Computed values

PBE predicts that CsRbLiInCl6 [F-43m] (remark: doubtful: it includes the strain energy of another functional's geometry) has an energy of mixing from Rb2LiInCl6 and Cs2LiInCl6 in the Fm-3m structure of 0.926 meV/atom.